Ni incorporated on the Hf sublattice in monoclinic hafnium(IV) oxide (spin state with total moment 1 μB for defect charge -1 and 2 μB for defect charge -2) was studied in HSE (remark: the spin is unsure; such energies were too low in their lab check), where its vertical emission energy for radiative electron capture at charge state -1 equals 3.00 eV and its vertical absorption energy for exciting an electron from the defect at charge -2 to the conduction band equals 5.32 eV.